DFT results

- WPt<sub>9</sub>In<sub>2</sub> (space group P4/mmm, #123), neutral Pt monovacancy (site 2 of 4), 24-atom cell, chemical potentials of the pure elements: AM05 (remark: doubtful: it includes the strain energy of another functional's geometry) defect formation energy 1.05 eV
- Na<sub>2</sub>MnSiO<sub>4</sub> (space group Pc, #7), neutral Na monovacancy (site 2 of 2), simulation box of 32 atoms: DFT-HSE06 computed largest gap near E<sub>F</sub> 3.115 eV, computed energy separation between the highest filled and lowest empty states 0.145 eV, net spin magnetization integrated over the cell 19 μB, maximum local spin moment 4.205 μB
- SrCuAsF (space group P4/nmm, #129): DFT-r2SCAN density of states N(E) averaged over approximately E<sub>F</sub> ± 0.2 eV 0.363 states/eV per atom
- X2-Y2SiO5 (space group C2/c), Sr substituting for Y (6-fold site), 1 in 8: DFT-r2SCAN net spin magnetization integrated over the cell 1 μB, maximum local spin moment 0.463 μB
- Ti<sub>3</sub>TaIn<sub>2</sub> (space group P4/mmm, #123): DFT-r2SCAN unit-cell parameter a 3.315 angstrom, length of lattice vector c 10.12 angstrom
- Hf4TeSe3H4I4 (space group R3m): SCAN+rVV10 electron effective mass 0.62 m₀
- ordered CoAl<sub>0.5</sub>Ga<sub>1.5</sub> (space group Pn-3m, #224): PET-OMat-S (machine-learned potential) ΔE<sub>f</sub> -0.20 eV atom⁻¹
- MgTi5 (space group P-6m2), (11-20) surface, 5.8 Å film: HISS computed bandgap 0.00 eV
- Cd2Ge2P3As (space group C2): PET-OMat-S+D3(BJ) (machine-learned potential) ΔE<sub>f</sub> -0.06 eV atom⁻¹
- Hf<sub>2</sub>TiMoC<sub>2</sub>N<sub>2</sub> (space group C2, #5): DFT (LDA) computed bandgap 0.00 eV
- PtPd<sub>3</sub>Ni<sub>4</sub>(100) surface (space group I4/mmm, #139), film 9.4 angstroms in thickness: WC (remark: doubtful: it includes the strain energy of another functional's geometry) E<sub>surf</sub> 2.16 J/m^2
- MnNi<sub>2</sub>Al<sub>3</sub>, (110)-oriented film, approx. thickness 8 Å, Ga instead of the outermost Al: HSEsol net magnetization 0.54 μB/atom
- YScO3 (space group Imma), Ba substituting for Y, 25% Ba: DFT-r2SCAN net spin magnetization integrated over the cell 1 μB, maximum local spin moment 0.639 μB
- ordered Cd<sub>0.25</sub>Hg<sub>0.75</sub>S (space group Pm-3m, #221): DFT-PBEsol (remark: doubtful) k (589 nm) 0.545
- AgBrCl, neutral Br-on-Cl antisite in a sheet, 36-atom cell: DFT-PBEsol (remark: doubtful) workfunction 6.14 eV
- Hf<sub>2</sub>CSn (space group R-3m, #166): DFT-r2SCAN unit-cell parameter a 3.350 angstrom, length of lattice vector c 21.64 angstrom
- ordered Fe<sub>2</sub>Ga<sub>0.5</sub>Al<sub>2.5</sub>(110) surface (space group P4/mmm, #123), film 8.2 angstroms in thickness: DFT-PBEsol average distance from each atom to its closest neighbor 2.461 angstrom, film thickness measured between the outermost atomic centers 7.024 angstrom, minimum distance between any two atoms 2.389 angstrom
- Hf<sub>2</sub>Pt<sub>9</sub>Bi (space group P4/mmm, #123), neutral Hf monovacancy, simulation box of 24 atoms: DFT-HSE06 density of states N(E) averaged over approximately E<sub>F</sub> ± 0.4 eV 0.408 states/eV per atom
- InGa<sub>4</sub>NAs<sub>4</sub>(11-20) surface (space group R3m, #160), film 7.8 angstroms in thickness: DFT (LDA) (remark: doubtful: it includes the strain energy of another functional's geometry) E<sub>surf</sub> 0.74 J/m^2
- Ti<sub>4</sub>Ru<sub>5</sub>Si (space group P4/mmm, #123): r²SCAN+SOC density of states N(E) averaged over approximately E<sub>F</sub> ± 0.2 eV 0.161 states/eV per atom
- CaSb2F12 (space group C2), neutral F vacancy (site 1 of 6), 45-atom cell: DFT (LDA) net spin magnetization integrated over the cell 1 μB, maximum local spin moment 0.529 μB
- SnTeS<sub>4</sub>, substitutional Bi on the Sn site in a sheet, substituted fraction x = 1/12: DFT-r2SCAN unit-cell parameter a 3.749 angstrom, cell length b 6.521 angstrom, vertical distance between the top and bottom atoms 3.216 angstrom, average distance from the dopant site to its 6 nearest neighbors 2.813 angstrom, relative change in area per atom 0.494 %
- SrPd3Si (space group C2/m), Pt substituting for Pd (12-fold site), 1 in 18: HSE03 density of states N(E) averaged over approximately E<sub>F</sub> ± 0.4 eV 0.326 states/eV per atom
- InAl2C (space group P63/mmc): DFT-HSE06 computed bandgap 0.00 eV